| formula | space group | system | method | remark | result |
|---|---|---|---|---|---|
| low-cristobalite SiO₂ (101) facet terminated by single silanols at 4.9/nm² | - | C atom (in C7H11HfO2; bonded to 3 H and O) of the adsorbed product of the step O-Hf(MeCp)2(OMe)* + H2O → O-Hf(MeCp)(OH)(OMe)* + MeCpH (earlier: Hf(MeCp)2Me(OMe) binds at O-H and loses Me as CH4), coverage = 0.61/nm2 | r²SCAN ΔSCF on r²SCAN+rVV10 geometries | its lab check passed, but had no case like this; the product may have lower forms | C 1s XPS peak position on a binding-energy scale zeroed at the adsorbate-free surface's vacuum level and calibrated with one measured line 292.01 eV |
| non-crystalline HfO₂ with 6.7 surface OH groups per square nanometer | - | reaction [C5H7O2]* + Hf(NMe2)4 → NMe2* + [C5H7O2]Hf(NMe2)3* (Hf(NMe2)4 = tetrakis(dimethylamido)hafnium) at a full inhibitor layer of acetylacetone (enol) (bound by Hacac + OH* → C5H7O2* + H2O; 3.3 per nm²), less one molecule per cell,, 1.19 nm² supercell, gas pressure 10 Pa | transition-state theory on ωB97M-V//r²SCAN+rVV10 | not checked against measurements; from a constrained structure, not a true saddle; one patch of a glass that a learned potential made; other bonds change too; the constraint may raise the top; the product can fall back, so it assumes a further step that takes 1 s; with estimated vibrations | log10 of the net rate per site in s⁻¹ at 150 °C, ignoring competing reactions -20.5; log10 of the net rate per site in s⁻¹ at 250 °C, ignoring competing reactions -20.6; log10 of the net rate per site in s⁻¹ at 350 °C, ignoring competing reactions -20.6 |
| 4H-SiC (0001) surface with all dangling bonds capped by H | - | reaction CH3(g) + H* → CH4(g) (abstraction by a radical) at a surface Si atom, 0.98 nm² surface cell | HSE06-D3(BJ)//r²SCAN+rVV10 | not checked against measurements | reactant adsorption energy (negative if bound) -0.12 eV; E_rxn (separated products vs. separated reactants) -0.80 eV; reaction energy to the adsorbed product state, referenced to the separated reactants, before desorption -0.93 eV; energy of desorption of the gaseous product 0.13 eV |
| gas-phase dissociative electron attachment e⁻ + Hf(OtBu)2 → Hf(OtBu) + OtBu⁻ | - | - | ωB97M-V//ωB97X-D3(BJ) | not checked against measurements | thermochemical onset at 0 K 3.52 eV |
| hydroxylated m-ZrO₂(1̄11) at a bridging OH coverage of 4.5 nm⁻² | - | C atom (in C11H24HfN3; bonded to H, 2 C and Hf; one of 5 alike) of reacted HfCp(NMe2)3 (turned into C11H24HfN3 (with H from the slab, on O)), coverage = 0.75/nm2 | HSE06 ΔSCF on r²SCAN+rVV10 geometries | not checked against measurements; other products may be lower | C 1s ΔBE relative to C bound to H, 2 C and Hf in gaseous CpHf[N(CH3)2]3 -0.19 eV |
| aqueous-phase Si-Si bond-breaking reaction of HF₂⁻ with the Si(OH)-Si dimer of a nine-atom Si(100) cage saturated with hydrogen (a cluster model of silicon) | - | with 3 extra explicit water molecules and 1 M etchant, via an associative route | LC-ωPBE-D3(BJ)/SMD//B3LYP-D4 | this method missed its lab check | complexation free energy at 25 °C (reactant complex minus separated reactants) 18.5 kJ/mol; Gibbs free energy of the first transition state (Si-F bond formation and 2 H transfers) relative to the separated reactants at 25 °C 59.3 kJ/mol; ΔG of the first intermediate (adduct) vs. separated reactants at 25 °C 47.2 kJ/mol; free energy of the second transition state (Si–Si bond breaking) with respect to the isolated reactants at 25 °C 64.5 kJ/mol; second-intermediate free energy referenced to the free reactants (bond broken, entering group bonded to the centre, 25 °C) 54.1 kJ/mol; Gibbs energy ΔG of transition state 3 (hydrogen transfer step) with respect to infinitely separated reactants at 25 °C 59.5 kJ/mol |
| reaction Ir(C2H4)(Cp)* → Ir(Cp)* + C2H4* on Si-terminated IrSi(011) (axes b < a < c) | - | - | optB88-vdW//rev-vdW-DF2 | this method puts whole depositions too far uphill | reaction energy E_rxn, non-interacting separate adsorbates -0.74 eV |
| orthorhombic Hf₀.₅Zr₀.₅O₂(100) film on an amorphous Al₂O₃ substrate | - | O atom (bonded to 3 Al at 1.75 to 1.97 Å; 2.4 Å from the defect's centre; 2.4 Å into the amorphous Al2O3 from the interface) at interstitial H (charge -1; 2.3 Å into the amorphous Al2O3 from the interface) in a stack | HSE06 hybrid DFT | one small model of the interface; the alloy is an ordered stand-in; includes a wider rearrangement of the stack; atoms move off their sites | ground-state O partial charge from intrinsic atomic orbitals -0.91 e |
| reaction MoO2Br2(g) + 5 SiH2I2(g) → MoSi2(s) + SiBr2(g) + 2 SiO(g) + 5 H2(g) + 5 I2(g) | - | - | ωB97M-V with measured sublimation enthalpies and rev-vdW-DF2's formation energy of the solid | this method missed its lab check | ΔrH(298 K) 6.94 eV |
| extra Ru atom in porous OSG (SiCOH) with CH3:Si = 2:3 | - | mean over the most stable site of each cell | DD-PBE0 on r²SCAN geometries | not checked against measurements; the glass is a bond-switching model | double donor level (+2/+1) above Ev 3.44 eV; donor level (+1/0) above Ev 6.89 eV; acceptor level (0/-1) above Ev 7.48 eV |
| a 6-atom Mo cluster on bare Si0.5Ge0.5(100), with buckled dimers (p(2×2)) | - | unreacted with the surface | GGA-PBEsol | the same calculation in r2SCAN+rVV10 missed its lab check; may include a change of the surface itself; an atom lies within the surface; a larger cell may hold a lower, longer shape; rests on an intact structure that is metastable against reacting with the surface; the flat form isn't level | energy of the heaped or upright form less the flat-lying form -2.01 eV |
| amorphous-state AlOF | - | reaction Al* + 3 F* + 2 H2(g) → Al vacancy + AlH2F(g) + 2 HF(g) at a top Al atom (originally bonded to 4 F and 2 O), after surface restructuring, in a cell of 1.39 nm² | rev-vdW-DF2//r²SCAN+rVV10 | r2SCAN+rVV10 missed its lab check on which materials etch; one site of one small amorphous model | overall ΔE per removed atom 7.95 eV |
| elementary step CH₂CHCH* → CHCHCH* + H* at the Al/Rh-terminated (110) surface of RhAl | - | - | RPBE//rev-vdW-DF2 | not checked against measurements | reaction energy E_rxn, non-interacting separate adsorbates 0.14 eV |
| α-AlF₃(011̄2) with an added AlF₃ monomer | - | ligand transfer F* + AlCl2(CH3) → Cl* + AlFCl(CH3), which hands Cl to the added Al atom (originally bonded to 5 F), 1.92 nm² surface cell | r²SCAN+rVV10 | - | ZPE correction to Ea (from the adsorbed state) -0.02 eV; zero-point correction to the apparent activation barrier, measured from the separated reactants 0.04 eV; zero-point vibrational energy correction to the adsorption energy before reaction 0.06 eV; ZPVE correction to ΔE_rxn (separated products relative to separated reactants) -0.01 eV |
| gas-phase reaction SiI4 + H2O → SiI3(OH) + HI | - | - | CCSD(T)//PBE0-D3(BJ) | - | enthalpy of reaction at 298 K -24.0 kJ/mol |
| diffusion of the Si self-interstitial along the coincidence interface of Si-terminated NiSi2(111) with Si-terminated 3C-SiC(111) | - | 9:13 heterointerface supercell, azimuthal angle 13.9°, misfit strain of 2.9% and 2.9% accommodated in SiC | r2SCAN meta-GGA | this method missed its lab check; an idealized interface; the defect's lowest form includes an antisite, and might come apart | ΔE_seg (reference: same defect in bulk NiSi₂, negative = segregation favored) -2.71 eV |
| Gd in place of Hf at the 180° domain wall on (100) in polar orthorhombic (Pca21) Hf0.5Zr0.5O2 | - | with the tetragonal pattern reversed and the polar layers in register, cations ordered in planes that alternate along c, charge -1, defect at (0, 0, 0) of the non-polar parent's cell, one defect per 51 Å² of wall | PBEsol on r²SCAN+rVV10 geometries | not checked against measurements; uncorrected for its images' field, which can attract the wall | energy of attraction between the defect and the domain wall (negative if they repel) 0.157 eV; unsigned energy difference of the defect between the two domains 0.004 eV |
| CoSi(100) slab with one Sn atom substituted at the Co site 3.0 Å below its Co/Si-terminated surface | - | - | BEEF-vdW on rescaled rev-vdW-DF2 geometries | the same calculation in rev-vdW-DF2 missed its lab check on pure metals; metastable, as a structure with a displaced host atom lies over 1 eV lower | E_seg (vs. equivalent site 4.3 Å deep, negative when this site is preferred) -0.71 eV |
| gaseous Zr(MeCp)2Me⁻ | - | singlet, anion of: methylbis(methylcyclopentadienyl)zirconium | ωB97X-D3(BJ) | a ground state's spin is unsure | minimum center–ligand bond length r(Zr–C) 2.355 Å; max. central atom-ligand distance d(Zr-C) 2.556 Å; C-Zr-MeCp angle 110 degrees; MeCp-Zr-MeCp angle 140 degrees |
| CuAu-I ordered InGaAs₂ | P4̄m2 | gallium antisite on the arsenic site (GaAs), ordered alloy, lowest-energy configuration for each charge state | r2SCAN meta-GGA | not checked against measurements | relaxation volume of the defect with charge 0 1.2 Å^3; strain derivative of the formation energy in charge state 0 under tensile biaxial strain in the (001) plane 78 meV/%; min. dE_f/dε over orientations (uniaxial stress ∥ [100], tetragonal cell, tensile ε > 0, q = 0) -42 meV/%; maximum strain derivative of the defect formation energy over orientations, uniaxial tension along [100] of the tetragonal cell, charge state 0 119 meV/% |
| H interstitial in amorphous InGaZnO₄ (cooling rate 3 K/ps) | - | sample #4, 168 atoms | HSE06 (relaxed in HSE06) + transition-state theory with r²SCAN prefactors | a learned potential made the glass; the activation energy is too high, to judge by measurements | log10 of the defect diffusivity in cm²/s, charge +1, 100 °C -17.7; log10 of the defect diffusivity in cm²/s, charge +1, 200 °C -14.3; log10 of the defect diffusivity in cm²/s, charge +1, 300 °C -12.0; log10 of the defect diffusivity in cm²/s, charge +1, 400 °C -10.4 |
| dissociative attachment process e + MoClI → I + MoCl⁻ in the gas phase | - | - | PBE0-D3(BJ)//ωB97X-D3(BJ) | not checked against measurements; a ground state's spin is unsure | thermochemical onset at 0 K 1.52 eV |
| gaseous HfCp(OH)⁺ | - | doublet, cation of: (cyclopentadienyl)(hydroxo)hafnium | ωB97X-D3(BJ) | - | Hf partial atomic charge (Hirshfeld) 0.89 e; Hirshfeld charge on the Cp ligand 0.22 e; total Hirshfeld charge on the hydroxido ligand -0.12 e; Hirshfeld spin population on the Hf atom 0.88; integrated spin density on the cyclopentadienyl moiety (Hirshfeld partitioning) 0.11; spin population (Hirshfeld) of the hydroxido ligand 0.01 |
| surface reaction MoCl₄(ads) + BH₂(ads) → MoCl₃(ads) + BH₂Cl(ads) on Mo(321) | - | - | harmonic transition-state theory on rev-vdW-DF2 | this method missed its lab check on barriers; the barrier may be too low, as DFT didn't follow the whole path; a much lower path may exist; only an estimate, as no saddle converged; a reactant or product has no intact minimum | log10 of the forward reaction rate per site in s⁻¹ at unit coverages and 200 °C -8.7; log10 of the forward reaction rate per site in s⁻¹ at unit coverages and 300 °C -5.0; log10 of the forward reaction rate per site in s⁻¹ at unit coverages and 400 °C -2.4 |
| gas-phase reaction CH3C(O)OH + cyclo[OSiH2OSiH2OSiH2] → CH3C(O)OSiH2OSiH2OSiH2OH | - | second reactant: a molecular model of a siloxane ring of three Si; surface modeled: silica | r²SCAN-D4//ωB97X-D3(BJ) | not checked against measurements | ΔH‡(298 K) relative to separated reactants on the singlet surface 42.5 kJ/mol |
| unfunctionalized Cu₂O(111) | - | ordered monolayer of the amine C6H7N (R-NH2 → RNH2*, R = phenyl), coverage 3.23 molecules nm⁻², 1 per surface cell | optB88-vdW on rev-vdW-DF2 geometries | not checked against measurements; a non-stoichiometric surface may be more stable; includes a rearrangement of the surface | energy of reaction per attached molecule starting from the unfunctionalised substrate and the gas (negative if downhill) -1.92 eV |
| Cl_Se defect in a free-standing GaSe monolayer | - | - | dielectric-dependent range-separated hybrid r²SCAN | - | charge state with the lowest formation energy at midgap EF 1 e; maximum stable defect charge q_max 1 e; smallest stable q (signed) -1 e |
| gaseous dmbd | - | name: 2,3-dimethyl-1,3-butadiene | ωB97M-V//ωB97X-D3(BJ) | - | ionisation energy (vertical) 8.65 eV; IP_ad 8.38 eV |
| ZrO₂:Ca (Pca2₁, 6.25% cation-site substitution, 3.12% of O sites vacant for charge balance) | - | at zero stress, single quasirandom Zr₃₀Ca₂O₆₂ supercell without domain walls, tensor axes: 1 long axis, 3 along P (P = 0 in fluorite) | HSE06 hybrid DFT | not checked against measurements; the polar phase is strongly distorted | e33 0.19 C/m2; e31 0.91 C/m2; e32 -1.17 C/m2; e15 0.14 C/m2; e24 0.83 C/m2 |
| clean rutile TiO₂(110) surface | - | reaction Ti* + NbF5(g) → [1 Nb in Ti's place, with 1 F adsorbed]* + TiF4(g) at a top Ti atom (originally bonded to 5 O), 1.15 nm² surface cell | ωB97M-V//r²SCAN+rVV10 | not checked against measurements; sensitive to the slab's thickness | energy change of the conversion reaction -1.12 eV |
| HfCl₄ adsorption on OH- and H-covered Ge(100)-2×1, one OH and one H per dimer, all OH on the same side of the row | - | molecular adsorbate, areal density 0.78 nm⁻² | HSE06-D3//r²SCAN+rVV10 | not checked against measurements; at best metastable, as a reacted form is lower in r2SCAN+rVV10 | E_slab+ads − E_slab − E_ads,free -1.77 eV |
| amorphous indium zinc oxide with an atomic In:Zn ratio of 1:3 | - | O atom (bonded to 1 In and 3 Zn; 2.70 Å from the defect) at interstitial H (charge -1; as a hydroxyl; nearest metals Zn at 2.0 Å, Zn at 2.2 Å, Zn at 2.6 Å, In at 2.6 Å and Zn at 2.7 Å) | r2SCAN meta-GGA | not checked against measurements; a learned potential made the glass; it may ionize in a larger cell; metals trap two of the electrons, and in HSE06 such forms are almost never as stable as charge +1; without the cell's charged background, about 0.2 eV higher per unit of positive charge; with the core hole its sign may differ | O 1s binding energy shift in the initial-state approximation, relative to the O mean in the pristine film -0.01 eV; initial-state chemical shift of the O 1s XPS binding energy from the same atom's defect-free value -0.06 eV |